Simulation summary

compound & symmetry & case & method & result \\
\hline
CuPdLaY & F-43m & - & HSE & density of states within about 0.2 eV of the Fermi level 0.623 states/eV per atom; mean Fermi velocity 5.104 10⁵ m/s; shear modulus (Hill average) 21.12 GPa; Young's modulus (Hill average) 57.52 GPa; elastic constant C11 109.5 GPa; elastic constant C12 49.15 GPa \\
SiBr$_2$Cl & C2/m & - & MACE-MPA-0+D3(BJ) (machine-learned potential) & volume 33.5 Å³ per atom \\
MoW$_4$Nb & C2/m & - & HSE & density of states within about 0.2 eV of the Fermi level 0.300 states/eV per atom \\
AgFr$_2$AsCl$_6$ & Fm-3m & biaxial ε$_∥$ = -2.4%, (001) plane & r²SCAN+rVV10 & volume 27.4 Å³ per atom \\
InScRb$_2$IBr$_5$ & P1 & - & r²SCAN & highest zone-centre vibration of the computed cell 234.7 cm⁻¹; energy of mixing from Rb2ScInI6 and Rb2ScInBr6 in the R-3 structure -3.329 meV/atom \\
Y2ZnGa3 & P3m1 & - & r²SCAN & volume 20.1 Å³ per atom \\
Al$_5$N$_2$Sb$_3$ & Imm2 & - & r²SCAN & volume 19.7 Å³ per atom \\
FrLuSe2 & R-3m & - & HISS & volume 32.0 Å³ per atom \\
IrSr$_2$Ge & Amm2 & - & GGA-PBEsol & Poisson's ratio (Hill average) 0.308; longitudinal speed of sound in a polycrystal 3.286 km/s; transverse speed of sound in a polycrystal 1.732 km/s; elastic Debye temperature 191.6 K \\
TiNb$_2$SiC$_4$ & P3m1 & [11-20] axis strained uniaxially by +2.4% & r²SCAN & volume 13.0 Å³ per atom \\
Al$_4$PAs$_3$ & I-42m & - & r²SCAN & energy of formation -0.66 eV per atom \\
Zn5Pb & R32 & - & r²SCAN & volume 18.7 Å³ per atom \\
MgLuNO & P4/mmm & - & HSE & calculated band gap 2.11 eV \\
AgAu$_3$ & Pmm2 & - & MS-PBEl & volume 17.0 Å³ per atom \\
Ge$_2$Si$_3$C$_3$ & P3m1 & - & GGA-PBEsol & density of states within about 0.2 eV of the Fermi level 0.246 states/eV per atom \\
Pd$_2$Au & Immm & - & TM & volume 15.5 Å³ per atom \\